[transition-state theory on ωB97M-V//r2SCAN+rVV10] SiOCH, modeled as methylated amorphous SiO2 with 2.8 Si-CH3 and 1.4 OH per nm², reaction O-[C4H12NSi]* + Hf(NMe2)4 → O-Hf(NMe2)3* + [C4H12NSi]NMe2 (Hf(NMe2)4 = tetrakis(dimethylamido)hafnium) at a full inhibitor layer of bis(dimethylamino)dimethylsilane (bound by SiMe2(NMe2)2 + H* → SiC4H12N* + C2H7N; 0.7 per nm²), 1.45 nm² cell, gas at 10 Pa (remark: not checked against measurements; one patch of a glass that a learned potential made; the slab may have a lower form; with estimated vibrations): log10[k(250 °C)/s⁻¹] for the adsorbed precursor state reacting = -9.6
[transition-state theory on rev-vdW-DF2//r2SCAN+rVV10] amorphous Si3N4 film surface with NH2 and NH site densities of 4.3 and 4.3 nm⁻², respectively, reaction N-H* + Ru(C6H6)(chd) → N-Ru(C6H6)(chd·H)* (Ru(C6H6)(chd) = (benzene)(1,3-cyclohexadiene)ruthenium) at a full inhibitor layer of acetylacetone (enol) (bound by Hacac + NH2* → C5H7O2* + NH3; 3.4 per nm²), 1.16 nm² cell, gas at 10 Pa (remark: not checked against measurements; from a constrained structure, not a true saddle; its edge-sharing tetrahedra may be unusually reactive; one patch of a glass that a learned potential made; the slab has a lower form; with estimated vibrations): log10[k(250 °C)/s⁻¹] for the adsorbed precursor state reacting = -45.4
[transition-state theory on rev-vdW-DF2//r2SCAN+rVV10] bare Ru(0001) surface, reaction Ru(dmbd)(CO)3 → Ru(dmbd)(CO)3* (between the inhibitors; Ru(dmbd)(CO)3 = tricarbonyl(2,3-dimethylbutadiene)ruthenium) at a full inhibitor layer of butanal (bound by butanal → C4H7O* + ½ H2; 3.8 per nm²), less one molecule per cell,, 1.57 nm² cell, gas at 10 Pa (remark: not checked against measurements; from a constrained structure, not a true saddle; the inhibitors move aside, over an unknown barrier; the top may be a constrained point on the way into the layer; with estimated vibrations): log10[k(250 °C)/s⁻¹] for the adsorbed precursor state reacting = 0.6
[transition-state theory on optB88-vdW//r2SCAN+rVV10] bare W(110), reaction Hf(NMe2)4 → Hf(NMe2)3* + NMe2* (Hf(NMe2)4 = tetrakis(dimethylamido)hafnium) at a full inhibitor layer of N,N-dimethylaniline (bound by PhNMe2 → C8H10N* + ½ H2; 2.0 per nm²), 1.48 nm² cell, gas at 10 Pa (remark: not checked against measurements; from a constrained structure, not a true saddle; with estimated vibrations): log10[k(250 °C)/s⁻¹] for the adsorbed precursor state reacting = -20.7
[transition-state theory on optB88-vdW//r2SCAN+rVV10] amorphous Al2O3 with 7.2 OH/nm², reaction [C5H7O2]* + Mo(MeCp)(CO)2(NO) → [C5H7O2]Mo(MeCp)(CO)(NO)* + CO (Mo(MeCp)(CO)2(NO) = dicarbonyl(methylcyclopentadienyl)(nitrosyl)molybdenum) at a full inhibitor layer of acetylacetone (enol) (bound by Hacac + OH* → C5H7O2* + H2O; 3.6 per nm²), less one molecule per cell,, 1.11 nm² cell, gas at 10 Pa (remark: not checked against measurements; an unconfirmed saddle; one patch of a glass that a learned potential made; the slab has a lower form; with estimated vibrations): log10[k(250 °C)/s⁻¹] for the adsorbed precursor state reacting = -12.5
[transition-state theory on rev-vdW-DF2//r2SCAN+rVV10] Cu2O(100) surface bearing 5.6 bridging OH groups per nm², representing the native oxide of copper, reaction O-H* + Ru(EtCp)(dmpd) → O-Ru(dmpd)* + EtCpH (Ru(EtCp)(dmpd) = (2,4-dimethylpentadienyl)(ethylcyclopentadienyl)ruthenium), 1.43 nm² cell, gas at 10 Pa (remark: this method missed its lab check on sticking probabilities; a higher saddle may lie on the way; crowded by its periodic images; with estimated vibrations): log10[k(250 °C)/s⁻¹] for the adsorbed precursor state reacting = -5.2
[transition-state theory on rev-vdW-DF2//r2SCAN+rVV10] bare Cu(111) surface, reaction SiMe(NMe2)3 → SiMe(NMe2)2* + NMe2* (SiMe(NMe2)3 = tris(dimethylamino)(methyl)silane), 0.88 nm² cell, gas at 10 Pa (remark: this method missed its lab check on sticking probabilities; crowded by its periodic images; with estimated vibrations): log10[k(250 °C)/s⁻¹] for the adsorbed precursor state reacting = 0.9
[transition-state theory on ωB97M-V//r2SCAN+rVV10] amorphous HfO2 with 6.7 OH/nm², reaction O-[C6H15Si]* + HfCp(NMe2)3 → O-Hf(C5H5)(NMe2)2* + [C6H15Si]NMe2 (HfCp(NMe2)3 = (cyclopentadienyl)tris(dimethylamido)hafnium) at a full inhibitor layer of butyl(dimethylamino)dimethylsilane (bound by SiMe2(nBu)(NMe2) + H* → SiC6H15* + C2H7N; 2.5 per nm²), less one molecule per cell,, 1.19 nm² cell, gas at 10 Pa (remark: not checked against measurements; from a constrained structure, not a true saddle; one patch of a glass that a learned potential made; with estimated vibrations): log10[k(250 °C)/s⁻¹] for the adsorbed precursor state reacting = -25.0